First-principles data

- V$_5$CoSi$_2$ (space group P$\bar{4}$m2, No. 115): optB86b-vdW DOS within ~0.2 eV of E$_F$ 0.801 states/eV per atom
- NiAs-type CrS, in the TiS lattice: DFT-PBEsol DOS within ~0.2 eV of E$_F$ 0.935 states/eV per atom, average v$_F$ 2.703 10⁵ m/s, spin polarization near the Fermi level 8.10 %, elastic stiffness constant C$_{11}$ 47.11 GPa, elastic stiffness constant C$_{12}$ -66.31 GPa, elastic stiffness constant C$_{13}$ 37.20 GPa
- Ge2Sn3C3 (space group Pm), +1.5% uniaxial strain along [100]: TASK DOS within ~0.2 eV of E$_F$ 0.033 states/eV per atom
- Y$_2$TiMoCSi$_2$ (space group Cm, No. 8): r2SCAN+rVV10 DOS within ~0.2 eV of E$_F$ 0.559 states/eV per atom
- Ti$_2$Cu$_3$ (space group P4/nmm, No. 129), [100]–[001] shear strain: +1.12%: DFT-PBEsol DOS within ~0.2 eV of E$_F$ 0.484 states/eV per atom, spin polarization near the Fermi level -4.46 %, largest local spin magnetic moment μ$_{spin}$ 0.239 μ_B, strain energy E$_s$ 0.465 meV atom⁻¹, shear stress 0.996 GPa
- TiMoNiGa$_5$ (space group Pmm2, No. 25): mBEEF DOS within ~0.2 eV of E$_F$ 0.622 states/eV per atom
- Ag$_3$Pd$_3$InSb (space group Imm2, No. 44), -2.4% (010) biaxial strain: r2SCAN+SOC DOS within ~0.2 eV of E$_F$ 0.369 states/eV per atom
- hexagonal WC (space group P-6m2), -2.4% uniaxial strain along [1-100]: DFT-PBEsol DOS within ~0.2 eV of E$_F$ 0.138 states/eV per atom, strain energy E$_s$ 11.85 meV atom⁻¹, σ$_{uniaxial}$ (tensile > 0) -15.52 GPa
- TaAu$_3$ (space group Pmmn, No. 59), in the ZrAu$_3$ lattice: vdW-DF2 DOS within ~0.2 eV of E$_F$ 0.518 states/eV per atom
- trigonal BaSi$_2$, -0.75% (11$\bar{2}$0) biaxial strain: DFT (LDA) DOS within ~0.2 eV of E$_F$ 0.340 states/eV per atom, average v$_F$ 5.771 10⁵ m/s
- RuPd$_3$Ge$_2$Si$_2$ (space group P4mm, No. 99), +1.5% (001) biaxial strain: DFT-r2SCAN DOS within ~0.2 eV of E$_F$ 0.188 states/eV per atom, spin polarization near the Fermi level 15.79 %, largest local spin magnetic moment μ$_{spin}$ 0.617 μ_B, strain energy E$_s$ 4.365 meV atom⁻¹, half-trace of the in-plane stress tensor (compression negative) 3.389 GPa
- CV2 (space group P-3m1): DFT-HSE06 (remark: doubtful: the average over energy may be far from the value at the Fermi level itself, and can even change the other way) DOS within ~0.2 eV of E$_F$ 0.324 states/eV per atom
- NiAg$_2$CuSn$_4$ (space group C2/m, No. 12): SG4 DOS within ~0.2 eV of E$_F$ 0.358 states/eV per atom
- NaIrF6 (space group R-3m): DFT (LDA) DOS within ~0.2 eV of E$_F$ 0.793 states/eV per atom, spin polarization near the Fermi level -99.81 %, largest local spin magnetic moment μ$_{spin}$ 0.848 μ_B
- Rb$_2$HgF$_6$ (space group Fm$\bar{3}$m, No. 225), under uniaxial strain of +1.6% in the [001] direction: DFT-PBEsol (remark: doubtful: the average over energy may be far from the value at the Fermi level itself, and can even change the other way) DOS within ~0.2 eV of E$_F$ 0.969 states/eV per atom
- Fe$_3$Ge$_2$ (space group R$\bar{3}$m, No. 166), 120° spin structure: DFT (LDA) DOS within ~0.2 eV of E$_F$ 1.484 states/eV per atom, largest local spin magnetic moment μ$_{spin}$ 0.957 μ_B, energy relative to the FM-initialized state 142.5 meV per Fe atom
- D019 MoIr$_3$, -1.5% (0001) biaxial strain: WC (remark: doubtful: the average over energy may be far from the value at the Fermi level itself, and can even change the other way) DOS within ~0.2 eV of E$_F$ 0.585 states/eV per atom
- TaB (space group Pnma, No. 62): DFT-HSE06 DOS within ~0.2 eV of E$_F$ 0.154 states/eV per atom, shear modulus (VRH average) 235.9 GPa, VRH-averaged elastic modulus E 563.5 GPa, Hill-averaged Poisson ratio 0.194, polycrystalline P-wave velocity 6.613 km s⁻¹, transverse elastic wave velocity in the polycrystal 4.074 km s⁻¹
- CoNiPt$_2$ (space group P$\bar{6}$m2, No. 187): r2SCAN+rVV10 DOS within ~0.2 eV of E$_F$ 0.973 states/eV per atom, spin polarization near the Fermi level -66.49 %, largest local spin magnetic moment μ$_{spin}$ 2.141 μ_B
- TiV3C3 (space group R3m), -3% biaxial strain in the (0001) plane: DFT-r2SCAN DOS within ~0.2 eV of E$_F$ 0.599 states/eV per atom, strain energy E$_s$ 26.26 meV atom⁻¹, half-trace of the in-plane stress tensor (compression negative) -14.30 GPa
- Zr$_3$VCN$_3$ (space group P4/mmm, No. 123): MS-PBEl (remark: not the ground state) DOS within ~0.2 eV of E$_F$ 0.341 states/eV per atom, spin polarization near the Fermi level 36.89 %, largest local spin magnetic moment μ$_{spin}$ 1.792 μ_B
- PtFeCo$_6$ (space group Cmmm, No. 65): AM05 DOS within ~0.2 eV of E$_F$ 1.099 states/eV per atom, spin polarization near the Fermi level -67.70 %, largest local spin magnetic moment μ$_{spin}$ 2.650 μ_B
- Ga4NAsSb2 (space group P3m1): DFT-HSE06 DOS within ~0.2 eV of E$_F$ 0.128 states/eV per atom
- NiAgCu$_5$ (space group R3m, No. 160): DFT-PBEsol DOS within ~0.2 eV of E$_F$ 0.442 states/eV per atom